Simulation summary

Q: What does r²SCAN+U give for MnNbI5 in #40?
A: The theoretical density is 4.10 g/cm3 and the formation energy with respect to competing phases is 38 meV per atom.

Q: What does DFT-HSE06 give for AgHgSbSe3 in #36?
A: The theoretical band-gap energy is 1.01 eV.